1. the reaction CH2N(CH2)CH2* → CH2NCH2* + CH2* on Al/Cu-terminated η2-CuAl(001) (axes b < c < a): r2SCAN+rVV10//rev-vdW-DF2 (remark: not checked against measurements) reaction energy (each species adsorbed separately) -0.37 eV
2. reaction SiH2Cl2* → SiHCl2* + H* on Si-terminated CoSi2(111) precovered with 2.7 Me-amd per nm², 1.49 nm² cell, Me-amd: N,N'-dimethylacetamidinate: RPBE//rev-vdW-DF2 (remark: not checked against measurements; the layer rearranges into a lower form than its reference; the layer has a lower arrangement that the search missed) reaction energy (each species adsorbed separately) -0.28 eV
3. SiHF$_2$* → SiF$_2$* + H* on Si-terminated ZrSi$_2$(021) (c < a < b): optB88-vdW//rev-vdW-DF2 (remark: not checked against measurements) reaction energy (each species adsorbed separately) -0.31 eV
4. non-crystalline Y$_2$O$_3$, reaction Y-O + NH3 → Y-NH2 + H-O of one molecule with one Y-O bond, at one 2.16 Å bond picked as typical, with the attacked Y bonded to 6 O, and the leaving O to 4 Y at angles of 87°, 100° and 105° to the bond: PBE0-D3(BJ) on r2SCAN+rVV10 geometries (remark: the same calculation in r2SCAN+rVV10 missed its lab check on reaction energies; a learned potential made the glass; other bonds change too; the search is unsure in glasses with a metal; the attacked bond doesn't fully break; includes a lasting rearrangement of the glass; includes a settling of the glass itself) reaction energy (from the free gas and the empty glass, negative if favourable) 0.80 eV
5. reaction Hf(CH3O)(MeCp)2(CH3)* → Hf(CH3O)(MeCp)2(CH2)* + H* on Hf/N-terminated HfN(100): RPBE//rev-vdW-DF2 (remark: this method puts whole depositions too far uphill) reaction energy (each species adsorbed separately) -0.20 eV
6. Rh(CH$_2$CHCH$_2$)(CO)* → Rh(CH$_2$CHCH$_2$)* + CO* reaction on Si-precovered (15.2 Si/nm²), Si-terminated RhSi(011) of MnP type with axes b < a < c, 1.58 nm² cell: r2SCAN+rVV10//rev-vdW-DF2 (remark: this method puts whole depositions too far uphill; the surface itself rearranges) reaction energy (each species adsorbed separately) -0.16 eV
7. reaction Ir(EtCp)(cod)* → Ir(cod)* + (EtCp)* on Ir(100), cod: 1,5-cyclooctadiene: RPBE//rev-vdW-DF2 (remark: this method puts whole depositions too far uphill) reaction energy (each species adsorbed separately) -3.39 eV
8. non-crystalline In$_2$O$_3$, reaction In-O + CH3OH → In-OCH3 + H-O of one molecule with one In-O bond, at one 2.23 Å bond picked for a low transition state, with the attacked In bonded to 5 O, and the leaving O to 4 In at angles of 95°, 109° and 111° to the bond: r2SCAN on r2SCAN+rVV10 geometries (remark: the same calculation in r2SCAN+rVV10 missed its lab check on reaction energies; a learned potential made the glass; other bonds change too; the search is unsure in glasses with a metal; the molecule falls apart with no barrier; includes a lasting rearrangement of the glass) reaction energy (from the free gas and the empty glass, negative if favourable) 2.06 eV
9. elementary step *PH → *H + *P on Pt(111): RPBE//rev-vdW-DF2 (remark: not checked against measurements) reaction energy (each species adsorbed separately) -0.45 eV
10. the reaction Al(CH3)* → Al* + CH3* on Al-terminated Al3Ta(110) precovered with 17.2 Al per nm², 1.4 nm² cell: r2SCAN+rVV10//rev-vdW-DF2 (remark: this method puts whole depositions too far uphill; the surface itself rearranges) reaction energy (each species adsorbed separately) 0.90 eV
11. amorphous Hf2Si2O5N2, reaction Si-O + HBr → Si-Br + H-O of one molecule with one Si-O bond, at one 1.64 Å bond picked for a low transition state, with the attacked Si bonded to 4 O, and the leaving O to 2 Si at an angle of 135° to the bond: rev-vdW-DF2 on r2SCAN+rVV10 geometries (remark: the same calculation in r2SCAN+rVV10 missed its lab check on reaction energies; a learned potential made the glass; other bonds change too; the search is unsure in glasses with a metal; the molecule splits at another bond first) reaction energy (from the free gas and the empty glass, negative if favourable) 0.86 eV
12. HCO* dissociation to CH* + O* over Si-precovered, Si-terminated Mo$_3$Si(110) (17.7 adatoms/nm²), 1.35 nm² cell: rev-vdW-DF2 (remark: not checked against measurements; the surface itself rearranges; an adsorbed state may be short-lived; the search may have missed a lower arrangement of the layer) reaction energy (each species adsorbed separately) -1.80 eV